Q: What does MACE-MPA-0 (machine-learned potential) give for WH [P63/mmc] (-4.5% biaxial strain in the (0001) plane, other dimensions held) (remark: without LO-TO splitting)?
A: The highest zone-center phonon frequency is 1379 cm⁻¹.